Simulation summary

formula  symmetry  system  experiment  theory  remark  result
Zn₂Mo₃O₈  P6₃mc  (101̄0) slab, top layer half a plane of O, then O, from the bulk band edges  Zn2Mo3O8 (P63mc): electron affinity 4.4 eV (polycrystalline film, from UPS valence band edge and optical gap)  r2SCAN+U  -  EA 3.6 eV
SiSeS  P2₁/c  (100) slab, top layer Se, then S  -  r2SCAN+rVV10  -  change in distance of the outermost Se atoms from the slab midplane on relaxation 0.03 Å
Ba₃P₆O₆N₈  P3̄  H in an interstitial position, in the growth that favours it most  -  r2SCAN with HSE06 band edges  -  formation energy with the Fermi level at midgap 1.44 eV
MoZn₇  Fm3̄m  (110) slab, top layer half a plane of Zn, then MoZn₃  -  DFT-r2SCAN  -  direction-averaged surface stress (tensile positive) 1.8 N/m
Mg2GeSe4  Pnma  Al on Mg's site, site 4a at 0 0 0  -  r2SCAN with HSE06 band edges  -  number of unpaired electrons per defect of charge +1 0.00; number of unpaired electrons per defect of charge 0 1; number of unpaired electrons per defect of charge -1 0.00
Bi2MgO4  C2/m  O vacancy, site 4i at 0.38 0 0.55  -  DD-RSH-CAM  further charges may be stable  E(2+/0) - E_VBM 3.10 eV; E_CBM - E(2+/0) 0.96 eV
BaIrO₂  Cmcm  (110) slab, top layer Ba, then O  -  DFT-r2SCAN  -  direction-averaged surface stress (tensile positive) 1.1 N/m
MgCd₂Se₂S  Cmc2₁  neutral S vacancy defect, S-rich  -  r2SCAN+rVV10  -  formation energy 3.5 eV
lisiguangite (BiCuPtS₃)  -  Cu vacancy defect, in the growth that favours it most  -  r2SCAN with HSE06 band edges  -  formation energy with the Fermi level at midgap 0.49 eV
monoclinic zirconium(IV) oxide  P2₁/c  Cl incorporated on the O sublattice adjacent to Ca incorporated on the Zr sublattice  -  DFT-HSE06  the host may rearrange around Ca_Zr(0)  association energy (energy cost of separating the pair) for neutral pair from neutral constituents 4.21 eV
Zn₂Ni₁₁O₁₃  Immm  (011) slab, top layer half a plane of Ni, then O, Ni, O, Zn, O, Ni, O, Ni, O, Ni, O and Ni  -  r2SCAN+U  -  computed surface electronic gap 1.82 eV
Hf₆Co₁₆Si₇  Fm3̄m  (110) slab, top layer 2 Co, then 2 Hf  -  DFT-r2SCAN  -  workfunction 4.3 eV